Calculated properties

With MACE-MPA-0 (machine-learned potential), we obtain for HfTiInN [P-3m1] a mean atomic volume of 15.7 Å3/atom.
With DFT-HSE06, we obtain for half-Heusler ZrIrAs a mean atomic volume of 18.9 Å3/atom.
With DFT-HSE06, we obtain for Hf2Cr3Mn [No. 166] (+3.6% uniaxial strain along [11-20]) a mean atomic volume of 14.3 Å3/atom.
With PET-MAD-S 1.6 (machine-learned potential), we obtain for AgAu5In2 [No. 139] a mean atomic volume of 18.6 Å3/atom.